MACE-MPA-0 (machine-learned potential) run on Mn₄O₃S₃ in R32, #155, +3% biaxial strain parallel to (0001), zero out-of-plane strain finished: ΔE vs. the undeformed cell = 16.11 meV/atom, average in-plane stress (tensile positive) = 5.113 GPa
EAM (force field) run on AgCu2Al in Imm2, -0.8% uniaxial strain along [001] finished: ΔE vs. the undeformed cell = 0.118 meV/atom, axial stress under uniaxial loading (tensile positive) = -0.319 GPa
PET-MAD-S 1.6 (machine-learned potential) run on monoclinic zirconium dioxide, biaxial ε_∥ = +1.5%, (001) plane finished: ΔE vs. the undeformed cell = 6.285 meV/atom, average in-plane stress (tensile positive) = 5.589 GPa
PET-MAD-S 1.6 (machine-learned potential) run on LaNi₂P₂ (lanthanum nickel phosphide) in I4/mmm, #139, +2% strain along the [110] axis, no transverse cell relaxation (remark: doubtful: it relaxed to a cell whose proportions differ from the given one's by over 8%) finished: ΔE vs. the undeformed cell = 3.643 meV/atom, axial stress under uniaxial loading (tensile positive) = 3.629 GPa
r2SCAN run on ordered Mg₀.₅Cd₀.₂₅Zn₀.₂₅O in Pm, #6, biaxial ε_∥ = -0.8%, (001) plane finished: ΔE vs. the undeformed cell = 0.798 meV/atom, average in-plane stress (tensile positive) = -1.236 GPa
PBE+D4 run on ZnCd₅S₃Se₃ in P3m1, #156, +1% biaxial strain parallel to (0001), zero out-of-plane strain finished: ΔE vs. the undeformed cell = 1.884 meV/atom, average in-plane stress (tensile positive) = 1.120 GPa
PET-OMat-S (machine-learned potential) run on kyawthuite (bismuth antimonate), biaxial ε_∥ = +2%, (001) plane finished: ΔE vs. the undeformed cell = 6.666 meV/atom, average in-plane stress (tensile positive) = 3.720 GPa
MACE-MPA-0 (machine-learned potential) run on intermetallic ScCd₄ in I4/m, #87, -3% strain along the [001] axis, no transverse cell relaxation finished: ΔE vs. the undeformed cell = 4.905 meV/atom, axial stress under uniaxial loading (tensile positive) = -2.449 GPa
rigid-ion Morse (force field) run on ordered Sn₀.₅Si₀.₅O₂ in Cmmm, #65, +1.6% strain along the [100] axis, no transverse cell relaxation finished: ΔE vs. the undeformed cell = 3.667 meV/atom, axial stress under uniaxial loading (tensile positive) = 7.135 GPa
MACE-MPA-0 (machine-learned potential) run on SnGe2O6 in C2, -1% biaxial strain in the (010) plane finished: ΔE vs. the undeformed cell = 0.699 meV/atom, average in-plane stress (tensile positive) = -0.726 GPa
SevenNet-0 (machine-learned potential) run on α-cobalt(II) sulfate, biaxial ε_∥ = +1.2%, (100) plane finished: ΔE vs. the undeformed cell = 0.789 meV/atom, average in-plane stress (tensile positive) = 0.921 GPa
PW91 run on PbGeCSi in P3m1, -2.4% biaxial strain in the (0001) plane (remark: doubtful: it includes the strain energy of another functional's geometry) finished: ΔE vs. the undeformed cell = 30.99 meV/atom
PBEsol run on SnTiBiLiO₆ in R3, #146, +2.25% strain along the [112̄0] axis, no transverse cell relaxation finished: ΔE vs. the undeformed cell = 3.646 meV/atom, axial stress under uniaxial loading (tensile positive) = 4.126 GPa
PBEsol run on alpha-gallium(III) nitride, biaxial ε_∥ = -0.5%, (0001) plane finished: ΔE vs. the undeformed cell = 0.821 meV/atom, average in-plane stress (tensile positive) = -2.187 GPa
PBEsol run on Cs2PdI6 in Fm-3m, +1% uniaxial strain along [110] finished: ΔE vs. the undeformed cell = 0.065 meV/atom, axial stress under uniaxial loading (tensile positive) = 0.090 GPa
CHGNet 0.3.0 (machine-learned potential) run on Ti₃CN₂ in P3̄m1, #164, biaxial ε_∥ = +1.5%, (0001) plane finished: ΔE vs. the undeformed cell = 4.719 meV/atom, average in-plane stress (tensile positive) = 5.012 GPa
r2SCAN run on cubic K2SnCl6 in Fm-3m, +2% uniaxial strain along [111], other dimensions held finished: ΔE vs. the undeformed cell = 0.637 meV/atom, axial stress under uniaxial loading (tensile positive) = 0.562 GPa
CHGNet 0.3.0+D3(BJ) (machine-learned potential) run on ordered Hf₀.₇₅Zr₀.₂₅S₂ in C2/m, #12, [001] axis strained uniaxially by +3% finished: ΔE vs. the undeformed cell = 3.218 meV/atom, axial stress under uniaxial loading (tensile positive) = 1.740 GPa
PET-MAD-S 1.6 (machine-learned potential) run on ZrP₂S₆ in Fdd2, #43, +2.4% biaxial strain parallel to (100), zero out-of-plane strain finished: ΔE vs. the undeformed cell = 4.331 meV/atom, average in-plane stress (tensile positive) = 1.010 GPa
GFN1-xTB (tight binding) run on Ti in Fm-3m, +1.5% biaxial strain in the (110) plane finished: ΔE vs. the undeformed cell = 7.185 meV/atom, average in-plane stress (tensile positive) = 3.661 GPa
Stillinger-Weber (force field) run on Cd4Hg4S7Se in Pm, +1% biaxial strain in the (001) plane, other dimensions held finished: ΔE vs. the undeformed cell = 2.289 meV/atom, average in-plane stress (tensile positive) = 1.423 GPa
PET-MAD-S 1.6+D3(BJ) (machine-learned potential) run on Ga3AlPAs3 in R3m, -1% biaxial strain in the (0001) plane finished: ΔE vs. the undeformed cell = 2.302 meV/atom, average in-plane stress (tensile positive) = -1.695 GPa
PBE+D3(BJ) run on Li2GeS3 in Cc, +3.38% shear strain between [001] and [010] (remark: doubtful: it includes the strain energy of another functional's geometry) finished: ΔE vs. the undeformed cell = 1.638 meV/atom
MACE-MPA-0 (machine-learned potential) run on AgIn in P3m1, +2.4% biaxial strain in the (0001) plane finished: ΔE vs. the undeformed cell = 3.670 meV/atom, average in-plane stress (tensile positive) = 1.056 GPa